Computed values

With DFT (r2SCAN), we obtain for a N substitutional on O in monoclinic HfO2 [P21/c] (3-fold Hf-coordinated O site, mean distance 2.08 Å, total magnetic moment 0 μB for q = +3 and 1 μB for q = +2, metastable configuration for q = +3) (remark: one charge is never the lowest (negative U); a lower electronic state was found; one charge would lose its carrier to a band; the host also self-traps holes; such barriers missed their lab check, and real ones can be far lower) a classical hole capture barrier at charge +2 from the configuration coordinate diagram of 0.35 eV. Calculations on an As substitutional on O in β-Ga2O3 (oxygen site having 3 gallium neighbours, mean distance 1.91 Å, excess of spin-up over spin-down worth 1 μB at charge 0 and 0 μB at charge -1) with DFT (r2SCAN) (remark: one charge is never the lowest (negative U); such barriers missed their lab check, and real ones can be far lower) yield a classical thermal barrier for electron capture from the 1D configuration-coordinate model, starting charge state 0 of 0.00 eV and a nonradiative electron capture barrier in the Marcus approximation, charge state 0 before capture of 0.00 eV. With HISS, we obtain for interstitial Si in 4H-SiC [P63mc] (net spin 1 μB at charge +1 and 0 μB at charge 0) (remark: a lower state was found; one charge is never the lowest (negative U); such barriers missed their lab check, and real ones can be far lower) a classical thermal barrier for electron capture from the 1D configuration-coordinate model, starting charge state +1 of 0.88 eV, a nonradiative electron capture barrier in the Marcus approximation, charge state +1 before capture of 0.61 eV and a Marcus barrier height for hole trapping at the defect with charge 0 of 1.58 eV. Calculations on S on N's site in β-Si3N4 [P63/m] (on the N site with 3 Si neighbours at a mean 1.74 Å, net spin 0 μB at charge -1 and 1 μB at charge -2, in a metastable form at charge -1) with hybrid DFT (HSE06) (remark: it has rearranged away from the named sites; one charge is never the lowest (negative U); from an extrapolated curve; such barriers missed their lab check, and real ones can be far lower) yield a classical thermal barrier for electron capture from the 1D configuration-coordinate model, starting charge state -1 of 0.01 eV. With hybrid DFT (HSE06), we obtain for an interstitial Ag atom in α-quartz SiO2 [P3221] (total magnetic moment 1 μB for q = 0 and 0 μB for q = -1, metastable configuration at q = 0) (remark: one charge is never the lowest (negative U); such barriers missed their lab check, and real ones can be far lower) a classical thermal barrier for electron capture from the 1D configuration-coordinate model, starting charge state 0 of 1.55 eV, a nonradiative electron capture barrier in the Marcus approximation, charge state 0 before capture of 1.70 eV and a Marcus barrier height for hole trapping at the defect with charge -1 of 1.69 eV. Calculations on a Pd substitutional on Ga in wurtzite GaN (spin magnetic moments of 2 and 1 μB in charge states -1 and -2, respectively) with hybrid DFT (HSE06) (remark: from an extrapolated curve; such barriers missed their lab check, and real ones can be far lower) yield a classical hole capture barrier at charge -2 from the configuration coordinate diagram of 2.44 eV. Calculations on a substitutional C dopant adjacent to an interstitial H atom in diamond cubic Si [Fd-3m] (spin magnetic moments of 1 and 0 μB in charge states 0 and -1, respectively) with hybrid DFT (HSE06) (remark: from an extrapolated curve; such barriers missed their lab check, and real ones can be far lower) yield a classical hole capture barrier at charge -1 from the configuration coordinate diagram of 1.37 eV. With HISS, we obtain for a Tc substitutional on Ga in ZnGaInO4 [P2/m] (no cation disorder, net spin moment per supercell 2 μB in charge state +2 and 3 μB in charge state +1) (remark: a lower electronic state was found; from an extrapolated curve; such barriers missed their lab check, and real ones can be far lower) a classical thermal barrier for electron capture from the 1D configuration-coordinate model, starting charge state +2 of 0.00 eV.